First-principles data

## neutral B atom interacting with a neutral La atom in vacuum, lowest electronic state found, relative to the separated-atom limit
scalar-relativistic LDA results
remark: not checked against measurements
interaction energy (0.45 Å apart): 797.5 eV
interaction energy (0.5 Å apart): 593.4 eV
interaction energy (0.6 Å apart): 339.5 eV
interaction energy (0.7 Å apart): 204.5 eV
interaction energy (0.8 Å apart): 128.5 eV
interaction energy (0.9 Å apart): 81.93 eV

## an isolated pair of neutral Cs and Re atoms, lowest electronic state found, relative to the separate atoms
scalar-relativistic MP2 results
remark: not checked against measurements; lacks spin-orbit coupling, which matters here
interaction energy (2.4 Å apart): 1.454 eV
interaction energy (2.6 Å apart): 1.040 eV

## neutral C atom interacting with a neutral Ni atom in vacuum, lowest electronic state found, relative to the separated-atom limit
scalar-relativistic ωB97M-V results
remark: not checked against measurements
interaction energy (1.4 Å apart): -2.183 eV

## neutral H atom interacting with a neutral Nb atom in vacuum, lowest electronic state found, relative to the separated-atom limit
scalar-relativistic PBE0 results
remark: not checked against measurements
interaction energy (0.05 Å apart): 7832.8 eV
interaction energy (0.07 Å apart): 4904.5 eV
interaction energy (0.1 Å apart): 2874.2 eV
interaction energy (0.125 Å apart): 1996.7 eV
interaction energy (0.15 Å apart): 1449.6 eV
interaction energy (0.2 Å apart): 842.1 eV